DFT results

r2SCAN ΔSCF on r2SCAN+rVV10 geometries run on pristine RuAl(110), surface Ru atom (bonded to 6 Al and 4 Ru, and to Si of the adsorbate; level with the adsorbate-free surface's top heavy atom) beside reacted SiF4 (split into F3Si (on Ru) and F (on Al and Ru)), coverage 1.00 per nm² (remark: its lab check passed, but had no case like this; other products may be lower) finished: XPS chemical shift of Ru 3d5/2 from the substrate component = 0.24 eV, Ru 3d5/2 CLS in the initial-state approximation, relative to the substrate peak = 0.20 eV, ΔBE_final(Ru 3d5/2) vs. substrate peak = 0.04 eV
PBEsol ΔSCF on r2SCAN+rVV10 geometries run on O(2×1)/Mo(110) with threefold-hollow adsorption at θ_O = 0.5, Ru atom (in C8H8O2Ru; bonded to 4 C, and to O and 3 Mo of the surface) of reacted tricarbonyl(1,3-cyclohexadiene)ruthenium (split into C8H8O2Ru (on Mo and O) and CO (on Mo)), coverage 0.89 per nm² (remark: not checked against measurements; other products may be lower; less sure for a transition metal in a compound) finished: core-level Ru 3d5/2 binding-energy shift (relative to Ru bonded to 7 C in gaseous Ru(chd)(CO)3, after adding the adsorbate-free surface's work function) = -1.93 eV